TaWMo4 (space group Cmmm) by r2SCAN → maximum first-shell Mo–neighbour separation r_max 2.762 angstrom